According to DFT-r2SCAN, tantalum substituted for silicon at the coincidence interface between silicon-terminated CoSi2(111) and nitrogen-terminated WC-structured TaN(0001) (substituting at the most open Si lattice site, areal density one solute per 0.86 nm², 7:12 cell matching, rotation angle 10.9°, TaN in-plane strains of -2.2% and -2.2%) (remark: not checked against measurements; an idealized interface, with no sites tried inside the TaN; a lower structure may exist; the clean interface may be only metastable) has an energy change on moving the solute from a substitutional site in bulk CoSi2 to the segregation site of -0.34 eV.